Formula; Symmetry; Case; Theory; Result
KTiO2; R-3m; wavelength: 633, thickness: 10; PBEsol; "lowest plasma energy ħω_p over all polarisations 1.01 eV; transparency bandwidth above the lowest plasmon energy 1.17 eV; optical reflectivity at a wavelength of 633 nm 36 %; −ε1/ε2 at 633 nm 0.00; L* 43; redness (a*) 27"
Ti4O5; I4/m; -; r2SCAN+rVV10; "lowest plasma energy ħω_p over all polarisations 3.07 eV; planar-surface αs 25 %; −ε1/ε2 at 633 nm 1.49; optical reflectivity at a wavelength of 633 nm 78 %; polarization-dependent reflectance difference (633 nm) 4 points"
BaGeH; Cmcm, #63; -; r2SCAN+rVV10; "lowest plasma energy ħω_p over all polarisations 1.70 eV; planar-surface αs 70 %; −ε1/ε2 at 633 nm 0.00; optical reflectivity at a wavelength of 633 nm 23 %"
Li3MgPt2Ge2; R3m; -; r2SCAN; "lowest plasma energy ħω_p over all polarisations 6.80 eV; planar-surface αs 27 %; −ε1/ε2 at 633 nm 3.03; optical reflectivity at a wavelength of 633 nm 83 %; visible light transmittance of a film 10 nm thick 74 %"
Ba2Zr2O5; P4/mmm, #123; -; r2SCAN; "lowest plasma energy ħω_p over all polarisations 1.51 eV; planar-surface αs 77 %; −ε1/ε2 at 633 nm 0.00; optical reflectivity at a wavelength of 633 nm 25 %; visible light transmittance of a film 10 nm thick 83 %; polarization-dependent reflectance difference (633 nm) 40 points"
NiSeI; Pmmn; -; r2SCAN+rVV10; "lowest plasma energy ħω_p over all polarisations 0.79 eV; planar-surface αs 51 %; −ε1/ε2 at 633 nm 0.00; optical reflectivity at a wavelength of 633 nm 50 %; polarization-dependent reflectance difference (633 nm) 16 points; visible light transmittance of a film 10 nm thick 40 %"
Cs7AuC58; P2/m, #10; wavelength: 633, thickness: 10; r2SCAN; "lowest plasma energy ħω_p over all polarisations 0.80 eV; Ep,mid/Ep,max of the three principal plasma energies 0.91; transparency bandwidth above the lowest plasmon energy 0.66 eV; optical reflectivity at a wavelength of 633 nm 28 %; −ε1/ε2 at 633 nm 0.00; L* 36"
ZrICl; P3m1; wavelength: 633, thickness: 10; PBE+D3; "lowest plasma energy ħω_p over all polarisations 0.91 eV; transparency bandwidth above the lowest plasmon energy 0.00 eV; optical reflectivity at a wavelength of 633 nm 40 %; −ε1/ε2 at 633 nm 0.00; L* 63; redness (a*) -7"
Nb2In7C; R-3m, #166; wavelength: 633, thickness: 10; PBEsol; "lowest plasma energy ħω_p over all polarisations 4.12 eV; Ep,mid/Ep,max of the three principal plasma energies 1; optical reflectivity at a wavelength of 633 nm 81 %; −ε1/ε2 at 633 nm 1.13; L* 92; redness (a*) -1"
PbNb2CCl2; P-3m1, #164; wavelength: 633, thickness: 10; PBEsol; "lowest plasma energy ħω_p over all polarisations 0.61 eV; optical reflectivity at a wavelength of 633 nm 51 %; −ε1/ε2 at 633 nm 0.05; L* 76; redness (a*) 4; CIELAB b* -3"
CaGaSi; P-6m2, #187; wavelength: 555, thickness: 10; PBEsol; "lowest plasma energy ħω_p over all polarisations 3.49 eV; Ep,mid/Ep,max of the three principal plasma energies 1; optical reflectivity at a wavelength of 555 nm 49 %; −ε1/ε2 at 555 nm 0.00; L* 75; redness (a*) -6"
NaLi3N; R3m, #160; -; r2SCAN+rVV10; "lowest plasma energy ħω_p over all polarisations 0.26 eV; planar-surface αs 57 %; −ε1/ε2 at 1550 nm 3.85; optical reflectivity at a wavelength of 1550 nm 69 %; polarization-dependent reflectance difference (1550 nm) 68 points"
Na4SnSb3; Amm2, #38; -; r2SCAN+rVV10; "lowest plasma energy ħω_p over all polarisations 2.18 eV; planar-surface αs 42 %; −ε1/ε2 at 633 nm 0.51; optical reflectivity at a wavelength of 633 nm 50 %"
NbSe4; C2/c; -; r2SCAN; "lowest plasma energy ħω_p over all polarisations 0.76 eV; planar-surface αs 73 %; visible light transmittance of a film 200 nm thick 7 %; optical reflectivity at a wavelength of 633 nm 25 %; −ε1/ε2 at 633 nm 0.00; polarization-dependent reflectance difference (633 nm) 9 points"
Li5HgBi; R3m; wavelength: 555, thickness: 10; r2SCAN; "lowest plasma energy ħω_p over all polarisations 2.36 eV; Ep,mid/Ep,max of the three principal plasma energies 1; optical reflectivity at a wavelength of 555 nm 37 %; −ε1/ε2 at 555 nm 0.00; L* 68; redness (a*) 8"
Zr2InC MAX phase; P63/mmc; wavelength: 500, thickness: 10; PBE; "lowest plasma energy ħω_p over all polarisations 1.78 eV; optical reflectivity at a wavelength of 500 nm 49 %; −ε1/ε2 at 500 nm 0.00; L* 77; redness (a*) -1; CIELAB b* 6"